Computed values

* Ni2Al3 [#139]: PBEsol+DMFT largest long-lived d-shell local moment in the paramagnetic state 0.027 Bohr magnetons, max. instantaneous d moment 0.927 Bohr magnetons, quasiparticle mass enhancement 1.103